First-principles data

orthorhombic Ag2SbSe2S [Cmc21] by r2SCAN+rVV10 => silver 4d density of states at the Fermi energy per eV per silver atom 0.38, antimony 5s density of states at the Fermi energy per eV per antimony atom 0.22, antimony 5p density of states at the Fermi energy per eV per antimony atom 0.26, selenium 4p density of states at the Fermi energy per eV per selenium atom 1.15, sulfur 3p density of states at the Fermi energy per eV per sulfur atom 0.91